{"formula": "tetragonal Sc-Ti-Pd compound ScTiPd2", "sg": "P4/mmm", "xc": "PBEsol", "density of electronic states g(E) within roughly 0.4 eV on either side of the Fermi level [states/eV per atom]": 1.144}
{"formula": "tetragonal Nb-Rh-Pt-Pd compound NbRhPtPd", "sg": "I-4m2", "xc": "r²SCAN", "density of electronic states g(E) within roughly 0.4 eV on either side of the Fermi level [states/eV per atom]": 0.631}
{"formula": "tetragonal scandium iron cobalt carbide ScFeCo2C", "sg": "P4/mmm", "xc": "PBEsol", "density of electronic states g(E) within roughly 0.4 eV on either side of the Fermi level [states/eV per atom]": 0.682, "spin polarization near the Fermi level [%]": -25.24, "highest spin magnetic moment among all atomic sites [Bohr magnetons]": 0.508}
{"formula": "hexagonal Mn-Ni compound MnNi3", "sg": "P63/mmc", "case": "substitutional Co impurity at the Mn site (Co_{Mn}), sublattice concentration 1/6", "xc": "r2SCAN+rVV10", "density of electronic states g(E) within roughly 0.4 eV on either side of the Fermi level [states/eV per atom]": 0.673, "spin polarization near the Fermi level [%]": -48.19, "cell spin magnetic moment [Bohr magnetons]": 32.54, "highest spin magnetic moment among all atomic sites [Bohr magnetons]": 3.621}
{"formula": "Ti2NiPd", "sg": "Cmmm", "xc": "optB86b-vdW", "density of electronic states g(E) within roughly 0.4 eV on either side of the Fermi level [states/eV per atom]": 1.272}
{"formula": "tetragonal V-Pd compound V3Pd2", "sg": "I4/mmm", "case": "substitutional Ta impurity at the vanadium site (Ta_{V}) (13-fold site), sublattice concentration 1/15", "xc": "r²SCAN", "density of electronic states g(E) within roughly 0.4 eV on either side of the Fermi level [states/eV per atom]": 0.851}
{"formula": "trigonal Pt-Au-Ga compound PtAuGa2", "sg": "P-3m1", "case": "substitutional Si impurity at the Ga site (Si_{Ga}), doped with 16.7% silicon", "xc": "MS-PBEl", "density of electronic states g(E) within roughly 0.4 eV on either side of the Fermi level [states/eV per atom]": 0.393}
{"formula": "hexagonal Hf-Rh-Al compound Hf3Rh2Al3", "sg": "P-62m", "case": "neutral Rh-on-Hf antisite defect (Rh_{Hf}), 24-atom supercell", "xc": "r²SCAN", "density of electronic states g(E) within roughly 0.4 eV on either side of the Fermi level [states/eV per atom]": 0.493}
{"formula": "cubic Mg-Sc-Zn compound Mg2ScZn", "sg": "F-43m", "case": "neutral Zn vacancy defect (Vac_{Zn}), 32-atom supercell", "xc": "HSE06", "density of electronic states g(E) within roughly 0.4 eV on either side of the Fermi level [states/eV per atom]": 0.383}
{"formula": "Sr8AsP5", "sg": "I-4", "xc": "PBEsol", "density of electronic states g(E) within roughly 0.4 eV on either side of the Fermi level [states/eV per atom]": 0.837}
{"formula": "Ca2Ni3As4", "sg": "P4mm", "case": "Pb substituting for As (5-fold site), 1 in 16", "xc": "r²SCAN", "density of electronic states g(E) within roughly 0.4 eV on either side of the Fermi level [states/eV per atom]": 0.486}
{"formula": "Rb2FeH4", "sg": "I4/mmm", "xc": "PBEsol+SOC", "density of electronic states g(E) within roughly 0.4 eV on either side of the Fermi level [states/eV per atom]": 0.766, "highest spin magnetic moment among all atomic sites [Bohr magnetons]": 2.021, "maximum on-site orbital magnetic moment (absolute value) [Bohr magnetons]": 0.204}
{"formula": "monoclinic Au-Zn-Cu compound Au3Zn5Cu3", "sg": "Cm", "xc": "r2SCAN+SOC", "density of electronic states g(E) within roughly 0.4 eV on either side of the Fermi level [states/eV per atom]": 0.252}
{"formula": "Ti2NbSn", "sg": "P4/mmm", "xc": "r2SCAN+SOC", "density of electronic states g(E) within roughly 0.4 eV on either side of the Fermi level [states/eV per atom]": 0.834}
{"formula": "trigonal lanthanum rhodium aluminum germanide La3RhAl3Ge2", "sg": "P31m", "case": "neutral interstitial N atom (N_{i}), 27-atom supercell", "xc": "HSE06", "density of electronic states g(E) within roughly 0.4 eV on either side of the Fermi level [states/eV per atom]": 0.306}
{"formula": "tetragonal W-Pt-Ag compound WPt6Ag", "sg": "P4/mmm", "case": "neutral Pt vacancy defect (Vac_{Pt}) (next to 8 Pt and 4 W), 32-atom supercell", "xc": "optB88-vdW", "density of electronic states g(E) within roughly 0.4 eV on either side of the Fermi level [states/eV per atom]": 0.720}
{"formula": "tetragonal SrLaAs2O8", "sg": "I-4", "case": "substitutional Sn impurity at the As site (Sn_{As}) (site 1 of 2), sublattice concentration 1/4", "xc": "OFR2", "density of electronic states g(E) within roughly 0.4 eV on either side of the Fermi level [states/eV per atom]": 0.859}
{"formula": "monoclinic ordered Sn0.1Ge0.9", "sg": "Cm", "xc": "PBEsol", "density of electronic states g(E) within roughly 0.4 eV on either side of the Fermi level [states/eV per atom]": 0.055}
{"formula": "ZrRhPdAl", "sg": "I-4m2", "case": "neutral Zr-on-Rh antisite, 32-atom cell", "xc": "r²SCAN", "remark": "doubtful: the average over energy may be far from the value at the Fermi level itself, and can even change the other way", "density of electronic states g(E) within roughly 0.4 eV on either side of the Fermi level [states/eV per atom]": 0.520}
{"formula": "MnPd6In", "sg": "P4/mmm", "case": "neutral Pd-on-In antisite, 32-atom cell", "xc": "PBEsol", "density of electronic states g(E) within roughly 0.4 eV on either side of the Fermi level [states/eV per atom]": 0.963, "spin polarization near the Fermi level [%]": 3.42, "cell spin magnetic moment [Bohr magnetons]": 17.96, "highest spin magnetic moment among all atomic sites [Bohr magnetons]": 3.882}
{"formula": "rhombohedral cobalt palladium silicide CoPdSi4", "sg": "R-3m", "case": "neutral Pd vacancy defect (Vac_{Pd}), 24-atom supercell", "xc": "HSE06", "density of electronic states g(E) within roughly 0.4 eV on either side of the Fermi level [states/eV per atom]": 0.192}
{"formula": "rhombohedral vanadium tantalum niobium carbide VTa3NbC5", "sg": "R3m", "case": "substitutional Mo impurity at the Ta site (Mo_{Ta}) (site 3 of 3), doped with 16.7% molybdenum", "xc": "LDA", "density of electronic states g(E) within roughly 0.4 eV on either side of the Fermi level [states/eV per atom]": 0.419}
{"formula": "orthorhombic Mg-Zn-Sn compound MgZnSn", "sg": "Cmc21", "case": "substitutional Li impurity at the Zn site (Li_{Zn}), sublattice concentration 1/8", "xc": "HISS", "density of electronic states g(E) within roughly 0.4 eV on either side of the Fermi level [states/eV per atom]": 0.173}
{"formula": "monoclinic Au-In-Sn-Bi compound Au4In4SnBi3", "sg": "Pm", "xc": "HSEsol", "density of electronic states g(E) within roughly 0.4 eV on either side of the Fermi level [states/eV per atom]": 0.331, "excess enthalpy over a mechanical mixture of R-3m AuInBi and R-3m AuInSn [meV/atom]": 4.736}
{"formula": "trigonal hafnium niobium tin sulfide HfNbSn2S8", "sg": "P3m1", "case": "substitutional Br impurity at the S site (Br_{S}) (site 7 of 8), sublattice concentration 1/24", "xc": "optB88-vdW", "remark": "doubtful: the cells may differ in a second way, such as a distortion that only some of them made, so their differences needn't come from the stated change", "density of electronic states g(E) within roughly 0.4 eV on either side of the Fermi level [states/eV per atom]": 0.306}
{"formula": "Zr5AlSn3", "sg": "P63/mcm", "case": "Si substituting for Al, 1 in 4", "xc": "r2SCAN+SOC", "density of electronic states g(E) within roughly 0.4 eV on either side of the Fermi level [states/eV per atom]": 0.611}
{"formula": "triclinic titanium selenide Ti3Se5", "sg": "P-1", "xc": "PBEsol", "density of electronic states g(E) within roughly 0.4 eV on either side of the Fermi level [states/eV per atom]": 0.568}
{"formula": "rhombohedral Sc8C3O", "sg": "R-3m", "case": "substitutional Mo impurity at the Sc site (Mo_{Sc}) (next to 3 C), sublattice concentration 1/16", "xc": "HSE06", "density of electronic states g(E) within roughly 0.4 eV on either side of the Fermi level [states/eV per atom]": 0.442}
{"formula": "tetragonal barium palladium tin antimonide Ba2Pd4SnSb3", "sg": "P-4m2", "case": "neutral Sb vacancy defect (Vac_{Sb}) (4-fold site), 30-atom supercell", "xc": "PBEsol", "density of electronic states g(E) within roughly 0.4 eV on either side of the Fermi level [states/eV per atom]": 0.560}
{"formula": "tetragonal Ti-V-Sn compound TiV5Sn2", "sg": "P-4m2", "case": "substitutional Ta impurity at the Ti site (Ta_{Ti}), sublattice concentration 1/4", "xc": "rMS-RPBEl", "density of electronic states g(E) within roughly 0.4 eV on either side of the Fermi level [states/eV per atom]": 1.310}
{"formula": "rhombohedral Ca-Mg-Sc-Zn compound CaMgSc2Zn4", "sg": "R-3m", "xc": "HSE06", "density of electronic states g(E) within roughly 0.4 eV on either side of the Fermi level [states/eV per atom]": 0.420}
{"formula": "SrZn2AlSi", "sg": "I4mm", "case": "neutral Sr vacancy, 25-atom cell", "xc": "HSE12s", "density of electronic states g(E) within roughly 0.4 eV on either side of the Fermi level [states/eV per atom]": 0.247}